Computed values

## Cd-alloyed rock-salt MgO containing 8 Cd in place of Mg per 16 formula units, P1, one SQS, σ$_{ij}$ = 0
r²SCAN+rVV10 results
remark: not checked against measurements
average distance from Cd to its bonded neighbors: 2.295 Å
shortest Cd bond length: 2.220 Å
effective CN of Cd atoms: 5.9
largest Cd displacement magnitude u$_{max}$ from ideal positions: 0.05 Å
average distance from Mg to its bonded neighbors: 2.169 Å
shortest Mg bond length: 2.081 Å